Simulation summary

GeI2 (R-3m, #166), 2D sheet, 3 layers; DFT (LDA); average electron effective mass 0.21 m_0
B4PAs2Sb (R3m, #160); DFT (LDA); average electron effective mass 0.30 m_0